First-principles data

t-hafnium oxide | PBE (remark: doubtful: it includes the strain energy of another functional's geometry) | ΔE relative to Pbca 50.41 meV atom⁻¹